{"compound": "(2×1)-reconstructed Si(100) surface with each dimer atom capped by a single F", "system": "etch step (*Si)2(*SiF)SiF + HCl(g) → (*Si)2SiClF + *SiHF (HCl breaking the Si-Si dimer bond), cell area 1.18 nm²", "method": "RPBE//r2SCAN+rVV10", "remark": "not checked against measurements", "binding energy of the reactant to the surface (negative if bound) [eV]": 0.16, "ΔE (separated reactants → product) [eV]": -0.37}